First-principles data

At the HSE level, cubic BaZrO3 (Pm-3m) (at 3 GPa) shows a computed band gap of 4.7 eV. Measurements on BaZrO3 (cubic perovskite, Pm-3m) at ambient pressure find a band gap of 5.3 eV.
At the GGA-PBE level, Ga1 In1 O3 (Cm) (ε_[010] = +2%, uniaxial) shows a computed band gap of 1.1 eV. Experiment gives unstrained Ga1 In1 O3 (β-Ga2O3 type, C2/m) a band gap of 3.3 eV (approximate).
According to GGA-PBEsol, C1 Ca1 O3 (P321) has a computed band gap of 4.9 eV.
According to GGA-PBE, Hf2 Y1 Zr1 (P-6m2) (external pressure of 1.5 GPa) has a computed band gap of 0.0 eV.
According to GGA-PBE, O5 W1 Zr1 (Amm2) has a computed band gap of 0.2 eV.
At the r²SCAN level, Au1 Ga3 (Amm2) (ε_biax = +4.5% in the (001) plane, all other strains zero) shows a computed band gap of 0.0 eV.
At the GW (G0W0 from PBE) level, BaCdFeH6 (F-43m) shows a computed band gap of 1.9 eV.
At the HSEsol level, Ag1 Cr1 S2 (R3m) (ferromagnetic configuration) shows a computed band gap of 1.8 eV.